DFT results

[transition-state theory on r²SCAN+rVV10] clean molybdenum (110) surface, bis(ethylcyclopentadienyl)ruthenium adsorbed on a full inhibitor layer of aniline (bound by aniline → C6H6N* + ½ H2; 2.6 per nm²), 1.54 nm² slab cell, gas phase at 10 Pa (remark: not checked against measurements; with estimated vibrations): log10 of the equilibrium fractional coverage by the intact molecule, ignoring reactions (250 °C) = -7.4